First-principles data

The removal of one surface atom as PF3(g) on F-covered InP(110) at a coverage of 20.4 F atoms/nm², starting from the clean surface (in-plane supercell area: 1.47 nm2) was studied in RPBE//r2SCAN+rVV10 (remark: not checked against measurements; a rebuilt layer, which a real surface needn't reach; an upper bound), where its ΔE_rem (minimum over sites found, any ligands supplied by the surface) equals -0.49 eV.